Calculated properties

Task: estimate the derived from diffusion Monte Carlo on cohesion (with LDA's fixed nodes, against r2SCAN) result for AsSeI [#12].
Answer: reduction in cohesive energy by diffusion Monte Carlo 0.05 eV per atom